Simulation summary

Task: estimate the r²SCAN result for Y$_2$VB$_6$ [P6/mmm, No. 191] (remark: metallic, and in good metals electrons carry most of the heat).
Answer: Pugh ratio (K/G) 1.15, compressional wave velocity 8.70 km s⁻¹, v$_t$ 5.52 km s⁻¹, average sound speed v$_{avg}$ 6.07 km s⁻¹, T$_D$ 820 K and κ$_{ph}$,min 2.3 W/mK

Q: What does r²SCAN give for CaCu$_2$Ge$_2$ [I4/mmm, No. 139]?
A: The avg. Bader vol. (Ca) is 13.6 Å3, the avg. Bader vol. (Cu) is 15.1 Å3 and the avg. Bader vol. (Ge) is 21.2 Å3.

Task: estimate the r²SCAN result for Co$_2$PtSe$_4$ [Fd$\bar{3}$m, No. 227].
Answer: interband part of Im ε(ω) at a photon energy of 0.5 eV 48, interband part of Im ε(ω) at a photon energy of 0.75 eV 26, interband part of Im ε(ω) at a photon energy of 1 eV 11, interband part of Im ε(ω) at a photon energy of 1.25 eV 19, interband part of Im ε(ω) at a photon energy of 1.5 eV 18 and interband part of Im ε(ω) at a photon energy of 2 eV 19

Q: What does r²SCAN give for Zr2V3Ni [R-3m]?
A: The avg. Bader vol. (Zr) is 15.4 Å3, the avg. Bader vol. (V) is 15.4 Å3 and the avg. Bader vol. (Ni) is 18.6 Å3.